r2SCAN gives Pa2GeO6 in #2 a mean atomic volume of 15.1 A^3/atom.
r2SCAN predicts that NiPt7(100) in #215 has a surface energy σ of 1.96 J m⁻².
r²SCAN+rVV10 predicts that La4PtGa3 in Pmm2 has a bulk modulus B0 of 60 GPa.
r2SCAN gives Mg2AsBr in #122 a magnetization M of 0.00 Bohr magnetons per atom.
r2SCAN gives NaTi2Ta2N5(010) in #12 an E_vac − EF of 2.23 eV.
r2SCAN predicts that Hf8TiGe15O48 in #1 (nonmagnetic calculation) has an E_form of -2.48 eV/atom.
r²SCAN+rVV10 predicts that WMoS4 in #51 has a mass density of 6.24 g/cm^3, an E_compound − E_competing phases of -2 meV/atom and a cohesive energy of 5.39 eV/atom.
r2SCAN predicts that Ba4Zn4Ge19(11-20) in #161 has a surface energy σ of 0.79 J m⁻².
r²SCANh gives Y7Sc4AsN12 in P3m1 an E_form of -1.75 eV/atom.
r²SCAN+rVV10 predicts that LaCu3Se3(010) in #62 has an ionization energy of 5.21 eV.
G0W0 with spin-orbit coupling predicts that CdZnSn2As4 in #82 has a theoretical electronic band gap of 0.29 eV.
r²SCAN+rVV10 predicts that Cd2Be3Se5 in #5 has a mass density of 5.13 g/cm^3, an E_compound − E_competing phases of 37 meV/atom and a cohesive energy of 3.60 eV/atom.